crystal	symmetry	case	functional	intragranular κ_lat along the a axis (grain size 100 nm) [W/(m K)]	b-axis κph within one 100 nm crystallite [W/(m K)]	c-axis κph within one 100 nm crystallite [W/(m K)]
ZnScInS₄	Imma	600 K	r²SCAN	2.0	1.6	1.6